- AcCsSeTe (space group R3m, #160): HSE06 calculated direct gap Eg,dir 3.038 eV
- MnSi4 (space group I4/mmm, #139): r2SCAN net magnetic moment μ 0.28 μB per atom
- SnAg4Sb (space group P4/mmm, #123), +1.5% biaxial strain in the (110) plane, other dimensions held: r²SCAN+SOC DOS near EF (about ±0.2 eV) 0.343 states/eV per atom, strain energy 4.994 meV per atom, average in-plane normal stress (+ tensile, − compressive) 2.478 GPa
- ordered In0.625Al0.375As (space group R3m, #160): PBEsol lowest zone-center optical phonon frequency (negative if imaginary) 24.58 1/cm, average lattice thermal conductivity at 300 K 12.81 W/(m K), 300 K lattice thermal conductivity (LTC) transverse to the c axis 14.91 W/(m K), lattice contribution to the c-axis thermal conductivity at 300 K 8.613 W/(m K), directionally averaged lattice thermal conductivity at 300 K without isotope scattering 12.82 W/(m K)